Simulation summary

## substitutionally Ga-doped Σ9 (221)[11̄0] symmetric tilt boundary in fcc Ag, coverage of 1 Ga per 0.51 nm² of grain boundary, strained in tension perpendicular to the boundary at 0 K without Poisson contraction, 80-site bicrystal supercell with a smallest lateral dimension of 5.8 Å and boundaries separated by 14 Å
r2SCAN meta-GGA results
remark: a rearranged structure's, as it gave way in part first, so it may depend much on the loading steps
mean lateral stress (at the highest normal stress, tension positive): 8.8 GPa
shear stress on the boundary plane (at the highest normal stress): 0.4 GPa

## 2×1-reconstructed Si₀.₅Ge₀.₅(100) with one H on each dimer atom, modified by H-to-Cl replacement at 4.9 per nm², recoil ejection of GeCl from the surface, kick along the outward normal to the group GeCl as a whole, which has 2 Ge-Si and 1 Ge-Ge bonds to the surface and whose Ge lies 2.10 Å below the highest atom, 1.22 nm² cell at 0 K, one trajectory after a recoil of 7.221 eV
r2SCAN molecular dynamics results
rise of the GeCl (at 185.59 fs): 3.50 Å